Formula; Symmetry; Case; Method; Remark; Result
Ga3InBa2Ge4; P-4m2, no. 115; neutral point defect V_{Ge} (site 3 of 3), calculated in a cell of 30 atoms; DFT (PBEsol); -; density of states within about 0.4 eV of the Fermi energy 0.378 states/eV per atom
Sn2Ir3Sc2; R3m, no. 160; -; SOGGA; -; density of states within about 0.4 eV of the Fermi energy 0.416 states/eV per atom
Ni2SrSi2N; I4/mmm, no. 139; point defect Ba_{Sr}, on 1 of 5 sublattice sites; r2SCAN meta-GGA; -; "cell length a 3.860 Å; cell length c 11.79 Å; doped-site bond distance d_avg, averaged over the 4 nearest neighbours 2.822 Å; volume change per atom 1.445 %"
Si; C2/m; (001) surface, 12.5 Å film, hydrogen-capped; DFT-LDA; -; conduction band minimum below the vacuum level 3.92 eV
ZnGd2O4; C2/m, no. 12; neutral point defect V_{Gd} (site 2 of 2), pure-element reservoirs, 28-atom supercell; HSE06 hybrid DFT; doubtful: it includes the strain energy of another functional's geometry; defect formation energy 14.80 eV
triiron tetraselenide; R-3, no. 148; point defect Cu_{Fe}, on 1 of 12 sublattice sites; BEEF-vdW; -; "density of states within about 0.4 eV of the Fermi energy 0.680 states/eV per atom; electron spin polarization in an energy window around EF -13.85 %; net μ_spin per cell 17.93 Bohr magnetons; largest on-site spin moment 1.883 Bohr magnetons"
Au6TiZr; C2/m, no. 12; neutral point defect V_{Au} (next to 8 Au, 3 Ti and 1 Zr), calculated in a cell of 32 atoms; r2SCAN meta-GGA; -; "average nearest-neighbor outward relaxation at the defect site -0.079 Å; largest displacement of a host atom 0.538 Å"
MnCrV3(001) surface; Cmcm, no. 63; 8.1 Å thick film; DFT-LDA; -; calculated VBM–CBM gap 0.00 eV
CoTeS2; R-3m, no. 166; neutral point defect Co_{S}, calculated in a cell of 28 atoms; DFT (PBEsol); -; density of states within about 0.4 eV of the Fermi energy 0.512 states/eV per atom
Zr2YN3(001) surface; I4/mmm, no. 139; 7.0 Å thick film; r2SCAN+D3(BJ); doubtful; work function 2.37 eV
Ir3Co5Ti4; Pm, no. 6; -; DFT (PBEsol); -; density of states within about 0.4 eV of the Fermi energy 0.952 states/eV per atom
Ba2TiNbO6; Fm-3m; neutral Nb vacancy, 40-atom cell, from the pure elements; DFT-LDA; doubtful: it includes the strain energy of another functional's geometry; defect formation energy 7.42 eV
FeCo2Ni2; R-3m; -; MEAM (force field); -; bulk modulus B0 197 GPa
sodium thioarsenate; Pmn21, no. 31; -; r2SCAN meta-GGA; doubtful: two programs disagree under PBEsol; refractive index at 193 nm 2.311
SnIn2Ni6Sb; P-6m2, no. 187; point defect Co_{Ni} (next to 2 In, 6 Ni and 3 Sb), on 1 of 24 sublattice sites; DFT (PBEsol); -; substitutional energy 0.33 eV
CdZn4SSe4; I-4m2; (100) surface, 4.0 Å film; HSE12; -; conduction band minimum below the vacuum level 3.03 eV
phosphonium bromide; P4/nmm, no. 129; -; TASK; -; calculated VBM–CBM gap 5.61 eV
AuNb2C; R3m, no. 160; -; DFT (PBEsol); -; bulk modulus B0 210 GPa
YZr3C2S2; P3m1; (11-20) surface, 6.9 Å film; r2SCAN meta-GGA; -; density of states within about 0.2 eV of the Fermi energy 0.502 states/eV per atom
Bi3AsS6; Cmc21, no. 36; -; HSE06 hybrid DFT; -; "calculated widest DOS gap near the Fermi level EF 2.021 eV; calculated energy gap between occupied and unoccupied states 2.021 eV"
SnHgAg2S3Te(010) surface; Cm, no. 8; 4.1 Å thick film; HISS; doubtful: it includes the strain energy of another functional's geometry; specific surface energy 0.37 J m-2
ReMoS4; Cm, no. 8; isolated sheet, layer count 1; HSE06+D3(BJ); -; conduction band minimum below the vacuum level 4.24 eV
Pt5RhY2; Pbam, no. 55; neutral point defect H_{i}, pure-element reservoirs, 32-atom supercell; HSE06 hybrid DFT; doubtful: it includes the strain energy of another functional's geometry; defect formation energy -0.35 eV
Sn3Se4(001) surface; C2/m, no. 12; 18.6 Å thick film; r2SCAN meta-GGA; -; "mean NN distance 2.738 Å; vertical distance between the film's topmost and bottommost nuclei 17.84 Å; minimum nearest-neighbour distance 2.569 Å"